r²SCAN gives silicon impurity at the (10-12)[1-210] symmetric tilt boundary in hexagonal close-packed ruthenium (replacing ruthenium 1.9 Å from the grain-boundary plane, one solute atom for every 0.69 nm²) (remark: this method missed its lab check) a segregation energy from a substitutional site in bulk Ru (negative if bound) of -0.39 eV.
r²SCAN gives titanium at the coincidence interface joining Ru(0001) to β-Si3N4(0001) (substitution at the most compressed Ru site, coverage one solute per 1.58 nm², 25 and 3 surface cells matched, relative rotation 30°, Si3N4 strained 2.6% and 2.6%) (remark: not checked against measurements; an idealized interface, with no sites tried inside the Si3N4) a segregation energy from a substitutional site in bulk Ru (negative if bound) of -0.73 eV.
r²SCAN predicts that W at the Ru(0001)/TiN(111) coincidence interface with Ti-terminated TiN (substitution at the most compressed Ru site, coverage one solute per 1.01 nm², 16 and 13 surface cells matched, relative rotation 13.9°, TiN strained 0.3% and 0.3%) (remark: not checked against measurements; an idealized interface, with no sites tried inside the TiN) has a segregation energy from a substitutional site in bulk Ru (negative if bound) of 0.06 eV.
r²SCAN gives interfacial Mn at coincident Ru(0001)/TaN(0001) (WC type, Ta-terminated) (solute on the most open Ru site, one per 1.01 nm², 16:13 cell match, 13.9° rotation, TaN strain 2.2% and 2.2%) (remark: not checked against measurements; an idealized interface, with no sites tried inside the TaN) a segregation energy from a substitutional site in bulk Ru (negative if bound) of -0.09 eV.